{"compound": "amorphous SiO₂ with a surface OH density of 4.1 nm⁻²", "system": "band of the symmetric N-C stretch of CH3 bonded to N (mixed with the rock of CH3 bonded to N; one mode per cell) at the reacting site before the step O-H* + O-SiMe2(NMe2)* → (O)2SiMe2* + HNMe2 (earlier: SiMe2(NMe2)2 binds at O-H and loses NMe2 as HNMe2), simulation cell of 1.5 nm²", "method": "PBEsol", "remark": "one small patch, and a learned potential made the glass", "bond length averaged over the stretching bonds [Å]": 1.467}
{"compound": "bare silicon (001) surface with a 2×1 reconstruction", "system": "band of the Si-B stretch of BH2 bonded to Si (mixed with the motion of the slab's own bonds; one mode per cell) at the reacting site after the step BH3(g) → BH2* + H* (at the two atoms of one dimer (bare Si and bare Si)), simulation cell of 2.4 nm²", "method": "rev-vdW-DF2", "remark": "the product may have lower forms", "bond length averaged over the stretching bonds [Å]": 1.948}